DFT results

1. AuYbSb, film, in (10-10) orientation,, about 8 Å thick, with silver in place of the outermost gold: DFT (LDA) electronic DOS in a window of about ±0.2 eV centered on the Fermi energy 0.202 states/eV per atom
2. (101) SnBa4P surface [P4/mmm, tetragonal], film 13.7 angstroms in thickness: HISS+SOC electronic DOS in a window of about ±0.2 eV centered on the Fermi energy 0.530 states/eV per atom
3. (100) CuLuAs2 surface [P4/nmm, tetragonal], film 7.6 angstroms in thickness: vdW-DF electronic DOS in a window of about ±0.2 eV centered on the Fermi energy 0.150 states/eV per atom
4. (001) CuBa2O4 surface [I4/mmm, tetragonal], film 6.4 angstroms in thickness: WC electronic DOS in a window of about ±0.2 eV centered on the Fermi energy 0.933 states/eV per atom
5. (110) RhIr surface [Pmmn, orthorhombic], film 11.0 angstroms in thickness: DFT-PBEsol electronic DOS in a window of about ±0.2 eV centered on the Fermi energy 1.251 states/eV per atom
6. (100) Fe2CaSiP surface [I4mm, tetragonal], film 3.9 angstroms in thickness: WC electronic DOS in a window of about ±0.2 eV centered on the Fermi energy 1.051 states/eV per atom, degree of spin polarisation around EF -30.69 %, largest single-site spin moment (m_max) 1.798 μ_B
7. (11-20) SnInCu surface [R-3m, rhombohedral], film 4.5 angstroms in thickness: DFT (r2SCAN) (remark: doubtful) electronic DOS in a window of about ±0.2 eV centered on the Fermi energy 0.404 states/eV per atom
8. Ti3AlO [Cmcm], (110) surface, 11.6 Å film: DFT (r2SCAN) electronic DOS in a window of about ±0.2 eV centered on the Fermi energy 0.770 states/eV per atom